First-principles data

We ran DFT (PBE) on B2NP (P3m1) and found that its lowest Γ-point phonon frequency excluding acoustic modes (imaginary reported as negative) is 279.3 cm^-1.

We ran optB88-vdW on La3Al intermetallic (Pm-3m) and found that its volume is 32.0 Å³/atom.